Crystal, System, Theory, Remark, Result
hydrogen-passivated Si0.5Ge0.5(100)-2×1 surface with a single H bonded to every dimer atom, "etch step (*Ge)2(*GeH)Si(OH) + H2O(g) + H2O(g) → (*Ge)2Si(OH)2 + *GeH2 + H2O(g) (H2O breaking the Si-Ge dimer bond, with a second H2O as the proton's relay), fourfold-coordinated Si, initially 1.66 Å from O and 2.39/2.39/2.46 Å from its Ge neighbors, 2.46 Å bond dissociates, 1.22 nm² simulation cell", r²SCAN+rVV10, one random arrangement of the alloy, "r(Si–O) (newly formed bond, product) 1.64 Å; r(Ge–H) (newly formed bond, product) 1.52 Å"
α-cristobalite SiO2(101) with 4.9 Q3 silanols (single Si-OH) per nm², "reaction O-SiPh(OMe)2* + H2O → O-SiPh(OH)(OMe)* + MeOH (co-reactant's ligand exchange; following O-H* + SiPh(OMe)3 → O-SiPh(OMe)2* + MeOH; the grafted Si is bonded to one O of the surface), periodic surface cell, 1.63 nm²", r²SCAN+rVV10, -, product-state bond length of the newly formed Si–O bond 1.63 Å; product-state bond length of the newly formed H–O bond 0.98 Å